DFT results

r2SCAN+rVV10 predicts that a free-standing (111) slab of monoclinic (P21/c) Hf0.5Zr0.5O2 with 3 cation layers (alternating Hf/Zr layers, 4 substitution(s) of 2 F for one O per 49 Å² cell on each side) (remark: not checked against measurements) has a surface energy per unit area (mean of both faces, relative to the crystal and free HF and H2O at 0 K) of -0.82 J/m^2, an E_rel w.r.t. bulk monoclinic P21/c, HF(g) and H2O(g) at 0 K of -415.7 meV per cation, a reaction energy relative to the bare film per O replaced by 2 F, consuming HF and releasing H2O (negative if favorable) of -1.861 eV, an absolute value of the vacuum-level discontinuity across the film of 0.02 eV and an ionisation energy change ΔIE from the bare film (bulk band-edge reference, two-face average) of 2.64 eV.
r2SCAN on r2SCAN+rVV10 geometries gives a free-standing (100) slab of antipolar orthorhombic (Pbca) HfO2 with 8 cation layers (indexed with a = 10.0 Å, b = 5.2 Å, c = 5.0 Å, no adsorbates) (remark: not checked against measurements) a surface energy per unit area (mean of both faces) of 2.11 J/m^2, an E_rel (reference: bulk monoclinic P21/c) of 477.1 meV per cation, a parent-crystal ΔE vs. bulk monoclinic (P21/c) of 44.1 meV per cation and an absolute value of the vacuum-level discontinuity across the film of 0.00 eV.
one-shot HSE06 on r2SCAN+rVV10 orbitals and geometries predicts that a free-standing (110) slab of monoclinic (P21/c) ZrO2 with 8 cation layers (3 HCl(ads) per side per cell, cell area 39 Å²) (remark: not checked against measurements) has a surface energy per unit area (mean of both faces, relative to the crystal and free HCl at 0 K) of -0.18 J/m^2, an energy measured from the monoclinic (P21/c) bulk and a reservoir of free HCl at 0 K of -55.8 meV per cation and an energy of adsorption on the initially bare film, per HCl (negative when energetically favoured) of -1.249 eV.
r2SCAN on r2SCAN+rVV10 geometries gives a free-standing slab model of the anatase (I41/amd) TiO2 (100) surface containing 9 cation layers (clean slab) (remark: not checked against measurements) a surface energy per unit area (mean of both faces) of 0.80 J/m^2 and an absolute value of the vacuum-level discontinuity across the film of 0.01 eV.